Calculated properties

LaOS (Cmce)
functional: r²SCAN+rVV10
theoretical density: 5.35 g/cm3
formation energy ΔEcp relative to the most competing phases: -1 meV/atom
E_coh: 6.33 eV/atom

ZnBe3Se4 (P-43m)
functional: r²SCAN+rVV10
theoretical density: 4.61 g/cm3
formation energy ΔEcp relative to the most competing phases: 24 meV/atom
E_coh: 3.91 eV/atom